Computed values

formula	space group	case	functional	remark	highest zone-center phonon frequency [cm-1]
rock-salt scandium arsenide	Fm-3m, No. 225	-1.2% (001) biaxial strain	MACE-MPA-0 (machine-learned potential)	without LO-TO splitting	240
Ti2CuGa	P4/mmm, No. 123	-	GGA-PBEsol	without LO-TO splitting	255
LaAuGa	P63/mmc	-	vdW-DF-C09	without LO-TO splitting	199
CsCl-type ScRu	-	-1% (001) biaxial strain	GGA-PBEsol	without LO-TO splitting	224